Ga2AlP3 in I-4m2 (-0.75% biaxial strain in the (001) plane) was studied in DFT-PBEsol, where its minimum optical phonon frequency ω_min at the Γ point (imaginary modes negative) equals 92.99 1/cm, its mean κ_lat (T = 300 K) equals 46.46 W/(m K), its κ_lat ⊥ c at 300 K equals 48.75 W/(m K) and its direction-averaged lattice contribution to the thermal conductivity at 300 K with every element isotopically pure equals 47.69 W/(m K).

TiPdPtAu in I-4m2 was studied in optPBE-vdW, where its ρλ perpendicular to the c-axis equals 18.51 10⁻¹⁶ Ω m² and its ρ0 × λ (∥ c) equals 11.43 10⁻¹⁶ Ω m².

Within DFT-HSE06, Ag2InBSe4 in I-4 is found to have a formation energy per atom of -0.35 eV atom⁻¹.

Mg₃Hg₃Se₂S₄ in Cm was studied in DFT-r2SCAN, where its me* equals 0.16 m₀.

Within DD-r²SCANH, CdZnSeTe in I2₁2₁2₁ (at 6 GPa) is found to have a calculated electronic band gap of 2.13 eV.

Within PET-OMat-S+D3(BJ) (machine-learned potential), YTeCl in P4/nmm is found to have a minimum optical phonon frequency ω_min at the Γ point (imaginary modes negative) of 78.37 1/cm, a mean κ_lat (T = 300 K) of 4.322 W/(m K), a κ_lat ⊥ c at 300 K of 4.901 W/(m K), a κL along the c axis at 300 K of 3.163 W/(m K) and a direction-averaged lattice contribution to the thermal conductivity at 300 K with every element isotopically pure of 4.401 W/(m K).

Within r²SCAN+rVV10, MgVI4 in R-3m is found to have a directionally averaged hole effective mass (harmonic mean) of 3.814 m₀ and a largest on-site spin moment of 2.821 μB.

Within DFT-HSE06, CdTe in R3m is found to have a calculated direct gap Eg,dir of 1.650 eV. In experiments on CdTe (F-43m), the band gap is 1.44 eV (298 K).